According to DFT-r2SCAN, intermetallic LaCaNi4In2 (P-6m2) has a density of states within about 0.2 eV of the Fermi level of 0.639 states/eV per atom.
At the HSEsol+SOC level, BaAg5 (P6/mmm) shows a calculated band gap of 0.00 eV.
At the AM05 level, BaLa2Cd (P4mm) shows a calculated band gap of 0.00 eV.
According to DFT-HSE06, intermetallic LaIr (C2/m) has a calculated band gap of 0.00 eV.
At the DFT (LDA) level, intermetallic TaAl (P4/nmm) shows a density of states within about 0.2 eV of the Fermi level of 0.654 states/eV per atom and a mean Fermi velocity of 4.585 10⁵ m/s.
According to DFT-HSE06, LuCuS2 (lutetium copper sulfide) (P-421m) has a formation energy of -1.54 eV/atom.
At the MACE-MPA-0 (machine-learned potential) level, CsRbHOCl (P1) (under biaxial strain of +0.75% in the (001) plane) (remark: without LO-TO splitting) shows a highest zone-center phonon of 3693 cm-1.
At the LMBJ level, Mg2ScTaO6 (R3) shows an electron effective mass of 1.84 m_e.
According to BLYP, BaSrCaB2O6 (Cm) has a calculated smallest direct gap of 4.206 eV.
According to DFT-PBEsol, SrIrGe2 (strontium iridium germanide) (R-3m) has a volume of 20.6 Å³/atom.
According to DFT-r2SCAN, Pd3Pt3GeSi2 (P-6) has a resistivity from phonons at 300 K (in the basal plane) of 24.10 μΩ cm, a resistivity from phonons at 300 K (along c) of 21.07 μΩ cm, an electron-phonon coupling constant λ of 0.278 and an electrons' mean free path at 300 K of 11.32 nm.
At the DFT-HSE06 level, Cr2SiMoC4 (P3m1) (lattice parameters set to Ti2SiMoC4 values) shows a magnetic moment of 0.74 μB/atom.
At the DFT-PBEsol level, AlB3P2As2 (P3m1) shows a formation energy of -0.08 eV/atom.
At the DFT-PBEsol level, intermetallic TaNb2Mo3 (Cmmm) shows a volume of 16.3 Å³/atom.
According to DFT-PBEsol, SbBN2 (P-4m2) has a volume of 10.3 Å³/atom.
At the DFT-r2SCAN level, LiHfNO (Pmmn) shows an electron effective mass of 0.60 m_e.
According to rVV10, H5NBr2 (Imm2) has a volume of 15.8 Å³/atom.
According to r2SCANh, K2HgSnSe4 (I-42m) (+1.5% biaxial strain in the (001) plane) has a calculated smallest direct gap of 2.566 eV, an energy relative to the unstrained cell of 1.793 meV/atom and a mean in-plane stress, positive in tension of 0.693 GPa.
According to DFT-HSE06, Ce2N2Se (P-3m1) (under biaxial strain of -2% in the (0001) plane) (remark: without LO-TO splitting) has a highest zone-center phonon of 479 cm-1.
At the PET-OMAD-S (machine-learned potential) level, Mg2CuAlSe4 (magnesium copper aluminum selenide) (I-42m) (under biaxial strain of -3% in the (100) plane) shows a lowest optical phonon at the zone centre (negative if imaginary) of 54.46 cm⁻¹.
According to DFT-HSE06, YGa4N5 (yttrium gallium nitride) (I4/m) has a calculated band gap of 2.48 eV.
At the r2SCAN+SOC level, Sc2Cu2S2TeSe (Cm) shows a volume of 20.8 Å³/atom.
At the SG4 level, K3H2F (Immm) shows a lowest optical phonon at the zone centre (negative if imaginary) of 89.46 cm⁻¹, a mean electronic relative permittivity of 2.516 and a long-wavelength refractive index (mean over directions) of 1.586.
At the DFT-HSE06 level, Sn3SiGe4 (Pmm2) (6 GPa) shows a volume of 24.7 Å³/atom.